PBE gives orthorhombic MnFe3Co4B4 (space group Amm2) (remark: doubtful: it includes the strain energy of another functional's geometry) an E_mix (ref. FeCoB and MnCoB, both Fmmm) of 1.965 meV/atom.